Computed values

amorphous ternary oxide containing indium and gallium in a mole ratio of 1 to 5, O atom (bonded to 3 Ga at 1.88 to 1.98 Å), quenched structure 7, no defects
functional: r2SCAN with semicore states
remark: such values missed their lab check; a learned potential made the glass
quadrupole coupling C_Q of ¹⁷O: 4.04 MHz